Simulation summary

PBEsol gives Cs2MoI3Br3 (space group P-3m1) ((2,2) superlattice) a formation energy of -1.15 eV atom⁻¹.
RPA@PBEsol predicts that Hf2MnIr (space group Fm-3m) (remark: doubtful: it includes the strain energy of another functional's geometry) has a formation energy of -0.66 eV atom⁻¹.
HSE06 gives Ti2C (space group P-3m1) a formation energy of -0.75 eV atom⁻¹.
SOGGA gives TiNiPt2Al2 (space group Amm2) (remark: doubtful: it includes the strain energy of another functional's geometry) a formation energy of -0.75 eV atom⁻¹.
PBEsol gives GdZn2Ge2 (space group I4/mmm) a formation energy of -0.42 eV atom⁻¹.
PBEsol gives LaCuAu2 (space group Cmcm) a formation energy of -0.47 eV atom⁻¹.
WC gives BaCa2SnO (space group P4/mmm) (remark: doubtful: it includes the strain energy of another functional's geometry) a formation energy of -1.52 eV atom⁻¹.
r2SCAN gives Fe3CoPd2 (space group P2/m) (remark: doubtful: it includes the strain energy of another functional's geometry) a formation energy of -0.09 eV atom⁻¹.